First-principles data

- cupric oxide (space group Fm-3m): r²SCAN density of states within about 0.4 eV of the Fermi level 0.725 states/eV per atom
- NbMoWPt$_2$Si$_6$ (space group Cm): LDA (VWN) calculated band gap 0.00 eV